First-principles data

Task: estimate the DFT (PBEsol) result for neutral B in an interstitial position (Bᵢ) in magnesium nickel phosphide Mg₃Ni₄P₄ [C2/m, No. 12] (33-atom supercell).
Answer: near-Fermi-level density of states (DOS, window half-width ≈ 0.4 eV) 0.391 states/eV per atom

Q: What does optB88-vdW give for a neutral N-on-C antisite in Hf2TiCN2 [P-3m1] (24-atom cell)?
A: The near-Fermi-level density of states (DOS, window half-width ≈ 0.4 eV) is 0.337 states/eV per atom.

Task: estimate the r2SCAN-L result for Zn-site Fe (FeZn) (site 3 of 3) in magnesium zinc oxide MgZn₆O₇ [I-4m2, No. 119] (16.7% Fe doping) (remark: doubtful: the moment doesn't fit the electron count, so bands are partly filled on this k-mesh).
Answer: total spin magnetic moment of the cell 4.198 μ_B and largest atomic spin magnetic moment 3.606 μ_B

Q: What does HSE06 hybrid DFT give for Ti-site Hf (HfTi) in titanium cobalt silicide TiCoSi [P-62m, No. 189] (1/9 substitution) (remark: doubtful: the average over energy may be far from the value at the Fermi level itself, and can even change the other way)?
A: The near-Fermi-level density of states (DOS, window half-width ≈ 0.4 eV) is 0.331 states/eV per atom.